[optB88-vdW//r2SCAN+rVV10] dried amorphous SiO₂ with 1.4 × 10¹⁴ free OH/cm² and strained, exposed surface Si, butanethiol adsorbed, 1.45 nm² periodic slab model (remark: not checked against measurements; one patch of a glass that a learned potential made; the slab has a lower form): adsorption energy of the intact molecule, negative when bound = -1.35 eV